Simulation summary

initially bare amorphous Al2O3, after replacing 0.9 O per nm² by 2 Br each, 1.11 nm² cell by r²SCAN+rVV10 (remark: a rebuilt layer, which a real surface needn't reach; one patch of a glass that a learned potential made) -> nbb,broken per simulation cell 1